Calculated properties

SrLaAlGeO6 (P42/mmc) by DFT-HSE06 -> theoretical E$_{gap}$ 5.18 eV
Rb2Hg2PdI8 (C2/m) by DFT-HSE06 -> theoretical E$_{gap}$ 1.97 eV